First-principles data

formula; symmetry; system; method; remark; result
TiCr2AlC2; P63/mmc; -; r2SCAN+rVV10; -; "N(E) within ~0.4 eV of EF 0.476 states/eV per atom; spin polarisation in the vicinity of the Fermi level 38.84 %; largest local spin magnetic moment μ_spin 1.759 μB"
rhombohedral C1 Si5 Sn4; R3m; -1% biaxial strain in the (11-20) plane; PET-OMAD-S (machine-learned potential); -; cell volume per atom 22.9 Å³ per atom
C6H18Cr2N12; R-3; at 1 GPa; HSE; -; me* 2.69 m₀
monoclinic Ni3 P4 Pd1 Ti2 Zr1; Pm; +1.5% biaxial strain in the (001) plane; GGA-PBEsol; -; "N(E) within ~0.4 eV of EF 0.458 states/eV per atom; E(ε) − E(0) 5.348 meV per atom; direction-averaged in-plane stress σip (positive for tension) 4.173 GPa"
orthorhombic Cu2ZnSiSe4; -; -; MACE-MPA-0 (machine-learned potential); -; cell volume per atom 21.9 Å³ per atom
monoclinic As1 Ga4 N2 P1; Cm; -; GGA-PBEsol; -; formation enthalpy -0.17 eV per atom
rhombohedral C2 N5 Nb4 Ta3; R3m; at 12 GPa; r²SCAN; -; volumetric strain -3.477 %
monoclinic C2H4N2S2; P21/c; at 4 GPa; vdW-DF2; doubtful; reciprocal of the direction-averaged inverse hole effective mass 2.231 m₀
Cu2CdSiS2Se2; C2; -; PET-MAD-S 1.6 (machine-learned potential); -; B0 69 GPa
tetragonal Hf3 O8 Zr1; P-4m2; -; SCAN; doubtful: it includes the strain energy of another functional's geometry; formation enthalpy -3.87 eV per atom
orthorhombic Co1 Ni1 Si2; Pmc21; +1% biaxial strain in the (001) plane; GGA-PBEsol; -; "N(E) within ~0.2 eV of EF 0.337 states/eV per atom; E(ε) − E(0) 2.154 meV per atom; direction-averaged in-plane stress σip (positive for tension) 2.861 GPa"
hexagonal Al2 Pt1 Ti6; P-62m; -; MACE-MPA-0 (machine-learned potential); -; formation enthalpy -0.41 eV per atom
orthorhombic O8 Ta2 Ti1 V1; Cmmm; -; PET-OMat-S (machine-learned potential); -; "G_Hill 87.61 GPa; isotropic Young's modulus in the Voigt–Reuss–Hill (VRH) scheme 230.3 GPa; Poisson's ratio (Hill) 0.315; longitudinal sound speed in the polycrystalline material 6.796 km s⁻¹; transverse acoustic velocity vT in polycrystalline form 3.535 km s⁻¹; Debye temperature (elastic) 520.0 K"
triclinic Ni10 S7 Se1; P1; -; r²SCAN; -; cell volume per atom 13.7 Å³ per atom
Sr2HfSnSe6; P4mm; -; r²SCAN; -; "unit cell dimension a 5.207 Å; lattice parameter c 10.81 Å; density ρ 5.362 g cm⁻³; average nearest-neighbor distance 2.729 Å"
tetragonal As4 Cd1 Ge2 Zn1; I-4; +1.6% uniaxial strain along [001]; r²SCAN; -; "E(ε) − E(0) 1.167 meV per atom; σ (uniaxial, tension positive) 1.024 GPa"